Calculations on a neutral Au vacancy in TiAu2Sn in P4/mmm (32-atom cell) with DFT (r2SCAN) yield a DOS near E$_{F}$ (about ±0.4 eV) of 0.688 states/eV per atom. Calculations on a bismuth dopant on a molybdenum site ($\mathrm{Bi_{Mo}}$) (site 1 of 3) in triclinic Mo$_{3}$VS$_{3}$Te$_{5}$ in P1 (1 in 6) with r²SCAN+rVV10 yield a substitution energy of 3.90 eV.